Calculated properties

NaBiTe2 in P4/mmm, tetragonal
functional: r²SCAN
energy of formation: -0.52 eV per atom

TaNb2Mo3Co7 in R3m, rhombohedral
functional: GGA-PBEsol
energy of formation: -0.16 eV per atom